DFT results

Within HSE06 on r²SCAN+rVV10 geometries, layered hexagonal (held flat) Al0.67Sc0.33N with Ca on 2.08% of the cation sites and Ti on 2.08% of the cation sites (stress-free, one quasi-random Al30Sc16TiCaN48 cell) (remark: not checked against measurements) is found to have a total energy difference with respect to the wurtzite phase of 65.3 meV per formula unit.